Computed values

crystal & space group & system & method & result \\
\hline
Cu₄Ni₄Rh (0 0 1) surface & #139 & 3.5 Å slab & WC & magnetic moment 0.43 μB per atom \\
SnZrHf (101̄0) surface & #189 & 20.0 Å slab & DFT (LDA) & density of states within about 0.2 eV of the Fermi level 0.820 states/eV per atom \\